{"formula": "hexagonal Ta-V-Cu compound Ta2V3Cu", "sg": "P63/mmc", "xc": "DFT (r2SCAN)", "real part of the relative permittivity at 633 nm": -0.08, "imaginary part of the dielectric constant at a wavelength of 633 nm": 23}
{"formula": "orthorhombic Tb-Ni-Ga compound TbNiGa", "sg": "Pnma", "xc": "DFT (r2SCAN)", "real part of the relative permittivity at 633 nm": -1.4, "imaginary part of the dielectric constant at a wavelength of 633 nm": 20}
{"formula": "orthorhombic zirconium chromium silicide (Zr2Cr4Si5)", "sg": "Ibam", "xc": "DFT (r2SCAN)", "real part of the relative permittivity at 633 nm": 5.1, "imaginary part of the dielectric constant at a wavelength of 633 nm": 22}
{"formula": "Nb2Zn3Al", "sg": "R-3m", "xc": "DFT (r2SCAN)", "real part of the relative permittivity at 633 nm": 6.1, "imaginary part of the dielectric constant at a wavelength of 633 nm": 18}
{"formula": "orthorhombic ordered Mg2Ga0.5Al0.5", "sg": "Amm2", "xc": "DFT (r2SCAN)", "real part of the relative permittivity at 633 nm": -37, "imaginary part of the dielectric constant at a wavelength of 633 nm": 23}
{"formula": "monoclinic niobium platinum silicide (Nb2PtSi2)", "sg": "C2/m", "xc": "DFT (r2SCAN)", "real part of the relative permittivity at 633 nm": 4.7, "imaginary part of the dielectric constant at a wavelength of 633 nm": 21}
{"formula": "monoclinic Y-Mg-Pd compound YMg5Pd6", "sg": "P2/m", "xc": "DFT (r2SCAN)", "real part of the relative permittivity at 633 nm": -10, "imaginary part of the dielectric constant at a wavelength of 633 nm": 11}
{"formula": "tetragonal Mg-Pd-In compound Mg4Pd3In8", "sg": "P-4m2", "xc": "DFT (r2SCAN)", "real part of the relative permittivity at 633 nm": -29, "imaginary part of the dielectric constant at a wavelength of 633 nm": 14}
{"formula": "Ti4Ni2Al5", "sg": "P2/m", "xc": "DFT (r2SCAN)", "real part of the relative permittivity at 633 nm": -1.6, "imaginary part of the dielectric constant at a wavelength of 633 nm": 25}
{"formula": "tetragonal Ba-Ti-Ir compound BaTiIr", "sg": "P4/nmm", "xc": "DFT (r2SCAN)", "real part of the relative permittivity at 633 nm": -0.96, "imaginary part of the dielectric constant at a wavelength of 633 nm": 11}
{"formula": "Rh2AuZn9", "sg": "P4/mmm", "xc": "DFT (r2SCAN)", "real part of the relative permittivity at 633 nm": -8.7, "imaginary part of the dielectric constant at a wavelength of 633 nm": 12}
{"formula": "tetragonal yttrium rhodium zinc antimonide (Y2Rh5Zn2Sb)", "sg": "P4/mbm", "xc": "DFT (r2SCAN)", "real part of the relative permittivity at 633 nm": -2.8, "imaginary part of the dielectric constant at a wavelength of 633 nm": 20}
{"formula": "trigonal Mg-Rh-Ag compound Mg4Rh2Ag3", "sg": "P-3m1", "xc": "DFT (r2SCAN)", "real part of the relative permittivity at 633 nm": -10, "imaginary part of the dielectric constant at a wavelength of 633 nm": 11}
{"formula": "rhombohedral As8Te9", "sg": "R-3m", "xc": "r2SCAN+rVV10", "real part of the relative permittivity at 633 nm": -19, "imaginary part of the dielectric constant at a wavelength of 633 nm": 63}
{"formula": "rhombohedral vanadium palladium nitride (V2PdN)", "sg": "R3m", "xc": "DFT (r2SCAN)", "real part of the relative permittivity at 633 nm": -5.5, "imaginary part of the dielectric constant at a wavelength of 633 nm": 30}
{"formula": "tetragonal vanadium rhodium germanide (V5RhGe2)", "sg": "P-4m2", "xc": "DFT (r2SCAN)", "real part of the relative permittivity at 633 nm": -5.3, "imaginary part of the dielectric constant at a wavelength of 633 nm": 30}
{"formula": "orthorhombic Sc-Mg-In compound ScMg2In", "sg": "Amm2", "xc": "DFT (r2SCAN)", "real part of the relative permittivity at 633 nm": -5.7, "imaginary part of the dielectric constant at a wavelength of 633 nm": 21}
{"formula": "LaFeBN", "sg": "P4/nmm", "xc": "DFT (r2SCAN)", "real part of the relative permittivity at 633 nm": 5.5, "imaginary part of the dielectric constant at a wavelength of 633 nm": 13}
{"formula": "tetragonal lanthanum copper antimonide (La4Cu5Sb8)", "sg": "P4mm", "xc": "DFT (r2SCAN)", "real part of the relative permittivity at 633 nm": 6.6, "imaginary part of the dielectric constant at a wavelength of 633 nm": 19}
{"formula": "tetragonal strontium iridium boride (SrIr4B4)", "sg": "P42/n", "xc": "DFT (r2SCAN)", "real part of the relative permittivity at 633 nm": 10, "imaginary part of the dielectric constant at a wavelength of 633 nm": 17}
{"formula": "hexagonal praseodymium cobalt boride (PrCo4B)", "sg": "P6/mmm", "xc": "DFT (r2SCAN)", "real part of the relative permittivity at 633 nm": -2.3, "imaginary part of the dielectric constant at a wavelength of 633 nm": 23}
{"formula": "tetragonal Sc-Ni-Cu compound Sc2NiCu", "sg": "P4/mmm", "xc": "DFT (r2SCAN)", "real part of the relative permittivity at 633 nm": -0.64, "imaginary part of the dielectric constant at a wavelength of 633 nm": 6.0}
{"formula": "hexagonal Sr-La-Al compound SrLa5Al3", "sg": "P63/mcm", "xc": "DFT (r2SCAN)", "real part of the relative permittivity at 633 nm": -7.8, "imaginary part of the dielectric constant at a wavelength of 633 nm": 23}
{"formula": "Nb5Mo3", "sg": "P4/mmm", "xc": "DFT (r2SCAN)", "real part of the relative permittivity at 633 nm": -3.3, "imaginary part of the dielectric constant at a wavelength of 633 nm": 27}
{"formula": "Nb3Rh2Pd", "sg": "P4/mmm", "xc": "DFT (r2SCAN)", "real part of the relative permittivity at 633 nm": -5.7, "imaginary part of the dielectric constant at a wavelength of 633 nm": 31}
{"formula": "Ce2WMoN6", "sg": "P21/c", "xc": "DFT (r2SCAN)", "real part of the relative permittivity at 633 nm": 9.0, "imaginary part of the dielectric constant at a wavelength of 633 nm": 13}
{"formula": "trigonal Ca-Mg-In compound Ca6Mg2In", "sg": "P-3m1", "xc": "DFT (r2SCAN)", "real part of the relative permittivity at 633 nm": -8.8, "imaginary part of the dielectric constant at a wavelength of 633 nm": 6.6}
{"formula": "orthorhombic Nb-Ni-Ru compound Nb5NiRu6", "sg": "Immm", "xc": "DFT (r2SCAN)", "real part of the relative permittivity at 633 nm": 12, "imaginary part of the dielectric constant at a wavelength of 633 nm": 38}
{"formula": "LaAg2Zn9", "sg": "R-3m", "xc": "DFT (r2SCAN)", "real part of the relative permittivity at 633 nm": -7.8, "imaginary part of the dielectric constant at a wavelength of 633 nm": 39}
{"formula": "orthorhombic Ba-Au-Al compound BaAu2Al", "sg": "Pnma", "xc": "DFT (r2SCAN)", "real part of the relative permittivity at 633 nm": -5.5, "imaginary part of the dielectric constant at a wavelength of 633 nm": 14}
{"formula": "Mg3Ga4", "sg": "Immm", "xc": "DFT (r2SCAN)", "real part of the relative permittivity at 633 nm": -29, "imaginary part of the dielectric constant at a wavelength of 633 nm": 31}
{"formula": "trigonal Ti4Ga2CN", "sg": "P-3m1", "xc": "DFT (r2SCAN)", "real part of the relative permittivity at 633 nm": 5.8, "imaginary part of the dielectric constant at a wavelength of 633 nm": 22}